Calculated properties

Q: What does r²SCAN give for CuAuAl2S4 (I-4) (remark: doubtful: the cell and its end members may not have kept one structure)?
A: The energy of mixing ΔE_mix (reference states: CuAlS2 and AuAlS2, both in space group I-42d) is 4.222 meV per atom.